tetragonal Au1 Zn1 Zr4 in P4/mmm | DFT-r2SCAN | volume-normalised absorption cross-section of a small spherical particle in water over 400–700 nm 13 μm²/μm³ | volume-normalised absorption cross-section of a small spherical particle in water over 700–1350 nm 4.4 μm²/μm³
monoclinic Ni5 P4 Ti3 in Pm | DFT-r2SCAN (remark: metallic, and in good metals electrons carry most of the heat) | B/G 2.28 | vl 7.00 km/s | transverse sound velocity 3.68 km/s | average speed of sound 4.12 km/s | Debye temperature 536 K | minimum lattice thermal conductivity 1.5 W/mK
tetragonal Ge2 Mn2 Pr1 in I4/mmm | DFT-r2SCAN | Ge 4p electron count per atom (filled states) 3.3 | Ge 4p-band center vs. EF (occupied states) -3.05 eV
tetragonal Al2 Nb2 Zr1 in P4/mbm | DFT-r2SCAN | incompressibility 145 GPa
orthorhombic Ca1 In1 Ir1 in Pnma | DFT-r2SCAN | g(EF) 0.45 per eV per atom
BaCa4Pd in P21/m | DFT-r2SCAN | Ba 5p electron count per atom (filled states) 6.0 | Ba 5p-band center vs. EF (occupied states) -14.81 eV | Pd 4d electron count per atom (filled states) 9.7 | Pd 4d-band center vs. EF (occupied states) -3.08 eV
Ag3VTe4 in Pmn21 | r2SCAN+rVV10 | energy separation between the two highest valence bands 0.65 eV
monoclinic C8H5LiO4 in P2_1/c | r2SCAN+rVV10 | hydrostatic pressure coefficient of the energy gap -127 meV/GPa | calculated volume deformation potential of the band gap aV 2.19 eV | calculated rate of change of the minimum vertical gap with the natural logarithm of volume 3.14 eV | bulk modulus B 17.3 GPa
rhombohedral Ca2 Cu3 Rh1 in R-3m | DFT-r2SCAN | modulus of elasticity in shear 37.1 GPa | Young's modulus 97.8 GPa | ν 0.32 | mass density 6.15 g/cm³ | bulk modulus B 89.6 GPa | A^U 0.37
tetragonal Ge1 Sm1 Ti1 in I4/mmm | DFT-r2SCAN | ε1 at 633 nm 5.3 | ε2 at 633 nm 18
monoclinic As1 P1 in C2/m | r2SCAN+rVV10 | imaginary part of the interband dielectric function at 0.5 eV 0.13 | imaginary part of the interband dielectric function at 0.75 eV 0.09 | imaginary part of the interband dielectric function at 1 eV 0.07 | imaginary part of the interband dielectric function at 1.25 eV 0.09 | imaginary part of the interband dielectric function at 1.5 eV 0.17 | imaginary part of the interband dielectric function at 2 eV 3.2
tetragonal Al3 Rh2 Ru1 in P4/mmm | DFT-r2SCAN | CIELAB lightness L* 73 | a* coordinate in CIELAB color space 0.00 | CIELAB b* 2 | chroma (C*ab) 2
hexagonal Al3 Os1 Sc3 Si2 in P-62m | DFT-r2SCAN | D(EF) with spin-orbit interaction 0.21 per eV per atom | spin-orbit-corrected cohesive energy E_coh 5.22 eV/atom
cubic Co1 Mn7 in Im-3m | DFT-r2SCAN | ε1 at 633 nm 5.2 | ε2 at 633 nm 15
orthorhombic Au2 Mn2 Pd7 in Imm2 | DFT-r2SCAN | Vzz at the Mn nucleus -1.20 ×10²¹ V/m² | EFG asymmetry parameter η at the Mn site 0.33 | magnitude of the Mn quadrupole coupling constant 9.60 MHz | highest-frequency Mn NQR line 2.82 MHz
orthorhombic Ba1 Ca1 Zn3 in Cmcm | DFT-r2SCAN | product of resistivity and electron mean free path along the least favourable axis 22.3 ×10⁻¹⁶ Ω m²